Simulation summary

1. nickel palladium silicide (Ni5PdSi3) (#38): r²SCAN (remark: doubtful: the cell and its end members may not have kept one structure) enthalpy of mixing ΔH_mix from the P-62m end members Pd2Si and Ni2Si 52.33 meV/atom